Computed values

formula  system  method  remark  minimum segregation energy over all sites, relative to a substitutional site in bulk Si (negative if bound) [eV]
B substituting for Si at the Σ3 (111)[1-10] symmetric tilt grain boundary in diamond-cubic Si  charge -1, one solute atom per 1.16 nm²  r2SCAN meta-GGA  not checked against measurements; no finite-size charge correction  0.02